Calculated properties

β-Sn in I4_1/amd, #141 (-0.8% uniaxial strain along [110]) was studied in PBE+D3(BJ), where its calculated band gap equals 0.0 eV. In the lab, unstrained Sn (I41/amd) shows a band gap of 0 eV (a metal, no gap).
Al1 Ga5 N6 in Cm, #8 (-0.8% biaxial strain in the (001) plane) was studied in GGA-PBEsol, where its calculated band gap equals 2.3 eV.
Mo2Re2SSe7 in P3m1 (at 6 GPa) was studied in r2SCAN+rVV10, where its calculated band gap equals 0.0 eV.
Within PBE0@PBE, Ca1 O8 Pt3 Sr1 in R3m, #160 is found to have a calculated band gap of 3.2 eV.